Calculated properties

| formula | symmetry | method | result |
|---|---|---|---|
| YI2 | R3m, rhombohedral | r2SCAN+rVV10 | conduction-band density-of-states effective mass 7.9 m0; NC (300 K) 5.6e+20 per cm³; gap to the next-higher conduction band in the same spin channel 0.04 eV; effective mass of holes 2.9 m0; valence-band density-of-states effective mass 3.5 m0; effective density of states in the valence band at 300 K 1.7e+20 per cm³ |
| Sr2CrF8 | C2/m | r2SCAN+U | conduction-band density-of-states effective mass 13 m0; NC (300 K) 1.2e+21 per cm³; gap to the next-higher conduction band in the same spin channel 2.69 eV; separation between Ec↑ and Ec↓ 1.64 eV; effective mass of holes 14 m0; valence-band density-of-states effective mass 9.9 m0 |
| C11H8N2 | P-1 | r2SCAN+rVV10 | conduction-band density-of-states effective mass 4.2 m0; NC (300 K) 2.1e+20 per cm³; E_CB2 − E_CB1 0.26 eV; effective mass of holes 8.9 m0; valence-band density-of-states effective mass 7.0 m0; effective density of states in the valence band at 300 K 4.6e+20 per cm³ |
| Ag2PbSiF8 | P2/m, monoclinic | r²SCAN | conduction-band density-of-states effective mass 0.93 m0; NC (300 K) 2.2e+19 per cm³; E_CB2 − E_CB1 2.31 eV; effective mass of holes 14 m0; valence-band density-of-states effective mass 12 m0; effective density of states in the valence band at 300 K 1e+21 per cm³ |
| BaNbF7 | Pa-3, cubic | r²SCAN | conduction-band density-of-states effective mass 29 m0; NC (300 K) 4e+21 per cm³; E_CB2 − E_CB1 0.00 eV; energy separation between the two highest valence bands 0.00 eV |
| Ca2SiS4 | Fddd, orthorhombic | r²SCAN | conduction-band density-of-states effective mass 0.91 m0; NC (300 K) 2.2e+19 per cm³; E_CB2 − E_CB1 0.09 eV; effective mass of holes 0.96 m0; valence-band density-of-states effective mass 1.4 m0; effective density of states in the valence band at 300 K 4.3e+19 per cm³ |
| EuClF | P4/nmm, tetragonal | r²SCAN | conduction-band density-of-states effective mass 0.32 m0; NC (300 K) 4.6e+18 per cm³; gap to the next-higher conduction band in the same spin channel 0.35 eV; separation between Ec↑ and Ec↓ 0.50 eV; valence-band density-of-states effective mass 37 m0; effective density of states in the valence band at 300 K 5.6e+21 per cm³ |
| Cs3SiTe3 | C2/m | r2SCAN+rVV10 | conduction-band density-of-states effective mass 0.97 m0; NC (300 K) 2.4e+19 per cm³; E_CB2 − E_CB1 0.45 eV; effective mass of holes 1.1 m0; valence-band density-of-states effective mass 0.99 m0; effective density of states in the valence band at 300 K 2.5e+19 per cm³ |
| NaLiMnCl6 | P312 | r2SCAN+U | conduction-band density-of-states effective mass 5.7 m0; NC (300 K) 3.4e+20 per cm³; gap to the next-higher conduction band in the same spin channel 0.08 eV; separation between Ec↑ and Ec↓ 1.85 eV; effective mass of holes 7.9 m0; valence-band density-of-states effective mass 8.4 m0 |
| Rb2Te3 | Pnma, orthorhombic | r2SCAN+rVV10 | conduction-band density-of-states effective mass 1.3 m0; NC (300 K) 3.7e+19 per cm³; E_CB2 − E_CB1 0.00 eV; effective mass of holes 1.4 m0; valence-band density-of-states effective mass 2.7 m0; effective density of states in the valence band at 300 K 1.1e+20 per cm³ |
| C6H18AsCl2NSi2 | P-1, triclinic | r2SCAN+rVV10 | conduction-band density-of-states effective mass 6.6 m0; NC (300 K) 4.2e+20 per cm³; E_CB2 − E_CB1 0.20 eV; effective mass of holes 6.5 m0; valence-band density-of-states effective mass 7.0 m0; effective density of states in the valence band at 300 K 4.7e+20 per cm³ |
| Rb3Ce(PO4)2 | P-3m1, trigonal | r2SCAN+U | conduction-band density-of-states effective mass 16 m0; NC (300 K) 1.6e+21 per cm³; gap to the next-higher conduction band in the same spin channel 0.00 eV; separation between Ec↑ and Ec↓ 0.80 eV; valence-band density-of-states effective mass 28 m0; effective density of states in the valence band at 300 K 3.7e+21 per cm³ |